Simulation summary

Crystal, Symmetry, Theory, Result
LiCeCuP2, "P3m1, No. 156", DFT-r2SCAN, average partial charge on lithium by Bader partitioning 0.85 e; average partial charge on cerium by Bader partitioning 1.67 e; average partial charge on copper by Bader partitioning 0.22 e; average partial charge on phosphorus by Bader partitioning -1.37 e
K2MgPb, "Cmcm, No. 63", DFT-r2SCAN, average partial charge on potassium by Bader partitioning 0.72 e; average partial charge on magnesium by Bader partitioning 0.98 e; average partial charge on lead by Bader partitioning -2.42 e